Mg4BC (P3m1) by DFT-PBEsol -> B0 74 GPa
K2IrBr6 (C2/m) by DFT-PBEsol -> net magnetization 0.09 μB per atom
tetragonal Pt₈Ag intermetallic (I4/mmm, #139), (100)-oriented surface, d_slab = 5.0 Å by DFT-PBEsol -> work function Φ 5.65 eV
BaPdSn (P213), (110) surface, 10.0 Å film by DFT-r2SCAN -> surface energy γ 0.71 J/m2
Sc2Al3SiGe (Cm) by DFT-PBEsol -> speed of sound (longitudinal, polycrystalline) 7.103 km s⁻¹, transverse sound velocity vt of the polycrystalline aggregate 4.323 km s⁻¹, ΘD (elastic) 552.8 K
Ni11AsSi4 (Ama2), far pair by DFT-HSE06 -> near-Fermi-level density of states (DOS, window half-width ≈ 0.4 eV) 0.468 states/eV per atom
trigonal potassium hafnium niobium oxide (K₃HfNb₂O₉) (P3̄m1, #164), neutral native Nb interstitial (Nbᵢ), 30 atoms/cell by DFT-PBEsol -> near-Fermi-level density of states (DOS, window half-width ≈ 0.4 eV) 0.216 states/eV per atom
Hf3Ti2Se8Te2 (Cm), sheet, 1 layer by r²SCAN+D3(BJ) -> cleavage energy 0.35 J/m2
cubic yttrium lutetium gallium oxide (Y₆LuGaO) (F4̄3m, #216) by SevenNet-l3i5 (machine-learned potential) -> atomic volume 25.4 Å³/atom
tetragonal niobium silicide (Nb₂Si) (I4/mcm, #140), (101)-oriented surface, d_slab = 9.8 Å by DFT-HSE06 (remark: doubtful: it includes the strain energy of another functional's geometry) -> surface energy γ 2.60 J/m2
rhombohedral Cs₂K₂ZnBi₂ intermetallic (R3̄m, #166) by DFT-PBEsol -> directionally averaged hole effective mass (harmonic mean) 1.199 m_0, polycrystalline shear modulus in the Voigt-Reuss-Hill approximation 5.42 GPa, Hill-averaged Young's modulus 13.90 GPa, C11 19.19 GPa, C12 7.50 GPa, C13 3.71 GPa
monoclinic Au₇Ag₅ intermetallic (C2/m, #12), (010)-oriented surface, d_slab = 8.6 Å by DFT-r2SCAN (remark: doubtful) -> near-Fermi-level density of states (DOS, window half-width ≈ 0.2 eV) 0.326 states/eV per atom
Ti4GaC2Se (P-6m2), (11-20) surface, 7.8 Å film by DFT-r2SCAN -> near-Fermi-level density of states (DOS, window half-width ≈ 0.2 eV) 0.628 states/eV per atom
monoclinic BO₇PZn₃ (Cm, #8), S substituting for O (S(O)) (site 1 of 9), 1 out of 28 by DFT-PBEsol -> computed widest band gap in the vicinity of the Fermi level 3.034 eV, computed HOMO-LUMO gap 3.034 eV
monoclinic VAu intermetallic (P2₁/m, #11), (010)-oriented surface, d_slab = 6.9 Å by HSEsol+SOC -> computed Eg 0.00 eV
Mo₃S₂Se₄, nanosheet by DFT-r2SCAN -> cell parameter a 3.273 Å, b 17.00 Å, thickness between the outermost atoms 3.380 Å
Y4Rh3Pd (P4/mmm), neutral Rh vacancy (site 1 of 3), 32-atom cell by DFT-HSE06 -> near-Fermi-level density of states (DOS, window half-width ≈ 0.4 eV) 0.427 states/eV per atom
trigonal CN₂NbTa₂ (P3m1, #156) by DFT-r2SCAN -> computed Eg 0.00 eV
monoclinic CoCu₄Al₅ intermetallic (C2/m, #12), (010)-oriented surface, d_slab = 8.0 Å by DFT-PBEsol -> work function Φ 4.74 eV
Au3Sn2Ge2 (C2/m), (001) surface, 12.5 Å film by DFT-HSE06 (remark: doubtful: it includes the strain energy of another functional's geometry) -> surface energy γ 0.82 J/m2
Co2Pd2Ni (I4mm) by EAM (force field) (remark: without LO-TO splitting) -> maximum zone-center phonon frequency (no LO-TO splitting) 281 cm-1
hexagonal BFe₆Ge₂ (P6̄2m, #189), Pb substituting for Ge (Pb(Ge)), 1 out of 6 by DFT-PBEsol -> near-Fermi-level density of states (DOS, window half-width ≈ 0.4 eV) 0.699 states/eV per atom, spin polarisation near the Fermi level -49.24 %, net magnetic moment of the simulation cell (spin only) 37.77 μB, maximum atom-resolved spin moment 2.305 μB
monoclinic FI₂KSn (P2₁/m, #11), Te substituting for I (Te(I)) (5-fold site), 1 out of 12 by rVV10 (remark: doubtful: the moment doesn't fit the electron count, so bands are partly filled on this k-mesh) -> net magnetic moment of the simulation cell (spin only) 0.663 μB, maximum atom-resolved spin moment 0.235 μB
monoclinic manganese palladium oxide (MnPdO₄) (P2₁/c, #14), Pt substituting for Pd (Pt(Pd)), 1 out of 6 by MS1 -> net magnetic moment of the simulation cell (spin only) 0.000 μB, maximum atom-resolved spin moment 2.634 μB
rhombohedral ordered ZnS₀.₂₅Se₀.₂₅Te₀.₅ (R3m, #160), neutral S-on-Te antisite defect (S(Te)) (site 1 of 2), 32 atoms/cell by DFT-HSE06 -> average outward displacement of the defect's nearest neighbors -0.203 Å, largest displacement of a host atom 0.268 Å
orthorhombic RhIn₅ intermetallic (Pmma, #51), neutral missing In atom (v(In)) (site 1 of 4), supercell of 24 atoms, under rhodium-rich conditions by DFT-r2SCAN -> defect formation energy 0.78 eV
Fe13Ga9 (C2/m), neutral H interstitial, 44-atom cell by r²SCAN+rVV10 -> near-Fermi-level density of states (DOS, window half-width ≈ 0.4 eV) 0.476 states/eV per atom, spin polarisation near the Fermi level -36.76 %, net magnetic moment of the simulation cell (spin only) 64.62 μB, maximum atom-resolved spin moment 2.795 μB
GaAl4P2As3 (I-4m2) by DFT-r2SCAN -> directionally averaged hole effective mass (harmonic mean) 0.279 m_0
monoclinic titanium trisulfide (P2₁/m, #11), Be substituting for S (Be(S)) (site 3 of 3), 1 out of 24 by DFT-r2SCAN (remark: doubtful: the moment doesn't fit the electron count, so bands are partly filled on this k-mesh) -> net magnetic moment of the simulation cell (spin only) 0.818 μB, maximum atom-resolved spin moment 0.293 μB
trigonal Ru₅Ir₃AgCu intermetallic (P3m1, #156), Pd substituting for Ir (Pd(Ir)) (site 1 of 3), 16.7% Pd substitution by DFT-r2SCAN -> near-Fermi-level density of states (DOS, window half-width ≈ 0.4 eV) 0.955 states/eV per atom, spin polarisation near the Fermi level -0.94 %, net magnetic moment of the simulation cell (spin only) 2.049 μB, maximum atom-resolved spin moment 1.106 μB
monoclinic zinc sulphide (Cm, #8), Ge substituting for S (Ge(S)) (site 4 of 5), 1 out of 20 by DFT-PBEsol (remark: doubtful) -> net magnetic moment of the simulation cell (spin only) 0.222 μB, maximum atom-resolved spin moment 0.048 μB
trigonal ordered Sn₀.₂₅Si₀.₂₅Ge₀.₅ (P3̄m1, #164) by DFT-PBEsol -> computed Eg 0.00 eV